Computed values

[r²SCAN] InAgSe2 (P2/m, no. 10): avg. NN distance at the In site (6 neighbors) = 2.774 Å
[SOGGA11] Ba2IrCu (R3m, no. 160), at a pressure of 2 GPa (remark: doubtful): Fermi-surface average of vF = 2.526 10⁵ m/s
[GGA-PBEsol] LiGaSTe (Cc, no. 9): calculated lowest direct bandgap = 2.090 eV
[GGA-PBEsol] TiVSi (P4/nmm), +1% uniaxial strain along [100] (remark: without LO-TO splitting): highest-frequency Γ mode without LO–TO splitting = 414 cm⁻¹
[TM] Nb5Mo (Cmmm, no. 65), ε_[010] = -2.4%, uniaxial: volume per atom = 17.3 A^3/atom
[optB86b-vdW] YTi2 (R-3m, no. 166), fixed YSc2 cell: density of states N(E) averaged over approximately EF ± 0.2 eV = 1.796 states/eV per atom, Fermi-surface average of vF = 1.796 10⁵ m/s
[Hartree-Fock+SOC] Ge3N2O3 (Cmcm, no. 63) (remark: doubtful: it relaxed to a cell whose proportions differ from the given one's by over 8%): Hill shear modulus = 121.5 GPa, E_VRH = 309.6 GPa, VRH Poisson's ratio = 0.275, speed of sound (longitudinal, polycrystalline) = 8.233 km s⁻¹, transverse sound velocity vt of the polycrystalline aggregate = 4.589 km s⁻¹
[r2SCAN+rVV10] RuIr2Zn6Pd3 (Cmmm): density of states N(E) averaged over approximately EF ± 0.4 eV = 0.531 states/eV per atom
[LDA] RbNaAuAs (Ama2, no. 40): E_f = -0.43 eV/atom
[GGA-PBEsol] YSAt (P21/m, no. 11), fixed BiSAt cell: low-frequency dielectric constant = 8.8
[HSE] Rb2Ca2SbBi (P4mm, no. 99), under uniaxial strain of +3% in the [100] direction, other dimensions fixed: calculated energy band gap = 1.64 eV
[HSE] Ba2SrSi6 (R-3, no. 148) (remark: doubtful: it includes the strain energy of another functional's geometry): energy of mixing ΔE_mix (reference states: BaSi2 and SrSi2, both in space group P-3m1) = 3.273 meV/atom